At the PBEsol0 level, GeO$_3$Zn in Ibam shows a calculated energy gap of 4.96 eV. At the DFT (PBEsol) level, GaNbO4 in C2/m shows a formation energy per atom of -2.45 eV atom⁻¹. According to HSE06 hybrid DFT, neutral He in an interstitial position (He$_{\mathrm{i}}$) in B$_2$Ir$_3$ in Fdd2 (cell size N$_{atoms}$ = 30) has an average DOS within approximately ±0.4 eV of the Fermi level of 0.348 states/eV per atom. According to r2SCAN meta-GGA, F substituting for S (site 2 of 3) in V5S8 in C2/m (1 in 16) has an energy of substitution of -3.12 eV. At the optB86b-vdW level, a Te dopant on a S site (TeS) (next to 6 Pb) in Pb$_3$S$_2$Se$_3$Sn$_2$ in R3m (substitution level 1/8) shows a calculated largest energy gap near the Fermi level of 0.236 eV and a calculated E$_{LUMO}$ − E$_{HOMO}$ of 0.236 eV. At the HSE06 hybrid DFT level, a (010)-oriented surface of ordered W$_{0.5}$Mo$_{0.5}$Si$_{0.5}$Ge$_{1.5}$ in Cm (8.2 Å slab) shows an average DOS within approximately ±0.2 eV of the Fermi level of 0.476 states/eV per atom. According to r2SCAN meta-GGA, a Fe dopant on a Co site (FeCo) in C15 Co$_2$Hf in Fd-3m (substitution level 1/16) has a unit-cell parameter a of 6.889 Å, an average of the 6 shortest interatomic distances from the doping site of 2.422 Å and a relative variation of the volume per atom of 0.468 %. According to SOGGA11, Ba$_6$Ga$_5$O in R-3c (remark: doubtful: the average over energy may be far from the value at the Fermi level itself, and can even change the other way) has an average DOS within approximately ±0.4 eV of the Fermi level of 0.466 states/eV per atom. At the r2SCAN meta-GGA level, a (11-20)-oriented surface of Cl$_6$InRbSn in P312 (14.1 Å slab) shows a nearest-neighbor distance averaged over all atoms of 2.577 Å, a slab thickness d between the centres of the outermost atoms of 13.11 Å and a shortest interatomic distance of 2.359 Å. At the HSE06 hybrid DFT level, Ir$_2$LaO$_6$ in P-31m (remark: doubtful: it includes the strain energy of another functional's geometry) shows a formation energy per atom of -1.50 eV atom⁻¹. According to r²SCAN+rVV10, a (110)-oriented surface of Ag$_2$RhSr$_4$ in C2/m (4.4 Å slab) has a calculated energy gap of 0.00 eV. According to HSE06 hybrid DFT, a neutral missing Sn atom (VSn) (site 1 of 3) in Au$_3$CuNi$_2$Sn$_6$ in P-3m1 (36-atom supercell, elemental reference states) (remark: doubtful: it includes the strain energy of another functional's geometry) has an energy of formation of 1.36 eV. According to MS1, a (010)-oriented surface of ordered Zr$_{0.5}$Ti$_{1.5}$N in Amm2 (6.9 Å slab) has a WF of 3.54 eV. At the HISS+SOC level, a film with its surfaces parallel to the (100) planes of BiInS$_2$ (film thickness ~12 Å, plane indexed on the ordered lattice, Se replacing the outermost S atoms) shows an average DOS within approximately ±0.2 eV of the Fermi level of 0.165 states/eV per atom. According to HSE06+D3, a nanosheet of PSYZn in R-3m (1 monolayer) has a calculated energy gap of 1.92 eV. At the r2SCAN meta-GGA level, neutral interstitial Ti (Ti$_{\mathrm{i}}$) in C$_2$MoSiTi$_2$ in P-6m2 (cell size N$_{atoms}$ = 48) shows a largest displacement of a host atom of 1.885 Å.